First-principles data

With CCSD(T)//ωB97X-D3(BJ), we obtain for the gas-phase dissociation SiCl(NMe2)2 → Si(NMe2)2 + Cl (remark: not checked against measurements) a bond dissociation energy at 0 K of 2.83 eV.

Calculations on the decomposition of surface-bound H₂O to surface-bound OH and H on Mo(110) with 2.9 coadsorbed (CH₃)₃CN per nm² (simulation cell of 1.75 nm² in the surface plane) with rev-vdW-DF2 (remark: not checked against measurements) yield a reaction energy (each species adsorbed separately) of -1.59 eV.

Calculations on a polar o-phase (Pca21) ZrO₂ (100) film with 6 layers of metal ions and vacuum on both sides (Ca-doped in the outermost cation plane, 1 Zr replaced and 1 O removed per 1×2 cell of 51 Å², no adsorbates, polar axis c) with r2SCAN+rVV10 (remark: this method missed its lab check; the doped film is only metastable; the doped film is only metastable with the dopants in the middle; includes a rearrangement of a face with the dopants in the middle) yield a segregation energy from the film's middle (negative if favorable) of -1.237 eV per Ca.

With r2SCAN on HSE06 geometries, we obtain for Zn-site Ir (IrZn) in zincite (zinc oxide) (charge 0, spin 3/2, about C3v symmetry, nucleus: O with 3 Zn at 1.96 to 1.97 Å and 1 Ir at 2.15 Å, 2.15 Å from the atom with the most spin, mean of 3 alike) (remark: in a test radical the isotropic part was over 25% off the all-electron value) an isotropic ¹⁷O hyperfine coupling a of -26.1 MHz and an axial ¹⁷O hyperfine coupling b (A∥ = a + 2b) of -3.89 MHz.

With r2SCAN molecular dynamics, we obtain for the recoil ejection of Hf from the surface of rearranged form of bare monoclinic HfO2(001) (kick along the outward normal to the Hf atom, which has 5 Hf-O bonds to the surface and lies 0.92 Å below the highest atom, 1.06 nm² cell at 0 K, one trajectory after a recoil of 15.09 eV, the departing fragment being the kicked atoms with any ligands that hung on them, less any that have broken away) (remark: may be off, as the trajectory didn't conserve energy well) a kinetic energy of the departing fragment along the normal (at 136.87 fs) of 2.22 eV, a kinetic energy of the departing fragment along the normal (at 174.1 fs) of 1.39 eV and a kinetic energy of the departing fragment along the normal (at 217.67 fs) of 1.11 eV.

With LAK on r2SCAN geometries, we obtain for an O atom (bonded to 3 Ga; 3.21 Å from the defect) at interstitial H (charge +1; as a hydroxyl; nearest metals Ga at 2.5 Å, Ga at 2.5 Å, Ga at 2.7 Å, Ga at 2.9 Å and Ga at 3.1 Å) in amorphous Ga2O3 (remark: such values missed their lab check; a learned potential made the glass) a quadrupole coupling C_Q of ¹⁷O of 5.85 MHz.

Calculations on a Si dangling bond (backed by three N) with added Cl near the interface of Si3N4 on the polar faces of Al0.25Ga0.75N (5.1 Å into the amorphous Si3N4 from interface 2, the N face, (000-1), of Al0.25Ga0.75N against Si3N4) with HISS (remark: one site in one model; the site was built around H, so may be tight; a lower structure may be missing; not checked against measurements) yield a passivation reaction energy (negative if exothermic) exchanging atoms with Cl2 molecules (Fermi level at mid-gap of Al0.25Ga0.75N) of -2.55 eV and a passivation reaction energy (negative if exothermic) from HCl, releasing 1/2 H2 (Fermi level at mid-gap of Al0.25Ga0.75N) of -1.53 eV.

With optB88-vdW//rev-vdW-DF2, we obtain for the reaction Hf(NH3)Cl3* → HfCl3* + NH3* on Hf/N-terminated HfN(100) (remark: this method puts whole depositions too far uphill) a reaction energy (each species adsorbed separately) of 0.16 eV.

Calculations on perovskite-type CaTiO₃ containing 1 K on Ca sites and 1 Ta on Ti sites per 8 formula units (SG P1, 1 SQS cell, unstressed, pc axes a ≤ b ≤ c) with PBEsol on r2SCAN+rVV10 geometries (remark: this method missed its lab check) yield an optical permittivity along a of 6.10, an optical permittivity along b of 6.00 and an optical permittivity along c of 6.02.

Calculations on substitutional F on the O site in amorphous In-Zn-O (In:Zn = 5:1) with DFT (r2SCAN) (remark: a learned potential made the glass; not checked against measurements; a lower hop is often missed; one hop doesn't show how mobile it is; the sites that gave a value needn't be typical) yield a standard deviation over sites of the lowest single-hop barrier (charge +1, F moves to another place) of 0.48 eV.

Calculations on Er on B's site in Al7BN8 in Cm (an ordered alloy) with r2SCAN with HSE06 band edges + a polaron self-interaction correction (remark: the carriers may be the host's own; a charge may not be stable; the host's gap may be too narrow; 4f levels left out) yield a transition level above valence band (+1/0) of 0.07 eV and a transition level below conduction band (+1/0) of 5.02 eV.

With HSE06 on r2SCAN geometries, we obtain for an O atom (bonded to 3 Ga; 3.64 Å from the defect) at interstitial H (charge +1; as a hydroxyl; nearest metals Ga at 2.3 Å, Ga at 2.5 Å, Ga at 2.6 Å, Ga at 3.0 Å and Ga at 3.2 Å) in amorphous In-Ga oxide (In:Ga = 1:5) (remark: such values missed their lab check; a learned potential made the glass) a quadrupole coupling C_Q of ¹⁷O of 6.29 MHz.